Compound, Method, "d(ad–Pd), shortest, most stable site [Å]", Elevation above the unadsorbed surface's outermost atom at the energetically lowest site [Å], Bader charge at the lowest-energy site [e], "Adatom local spin magnetic moment, magnitude, by Hirshfeld analysis at the energetically most favorable site [μ_B]", E_hcp − E_fcc [eV]
Pb/Pd(111) (single adatom), GGA-PBEsol, 2.66, 2.13, 0.62, 0.00, -0.025